A neutral As vacancy (site 3 of 4) in Ga4AlPAs4 [P1] (30-atom cell) was studied in DFT-HSE06, where its computed maximum gap around the Fermi energy equals 0.591 eV, its net spin magnetic moment per cell equals 1 μ_B and its maximum atom-resolved spin moment equals 0.140 μ_B.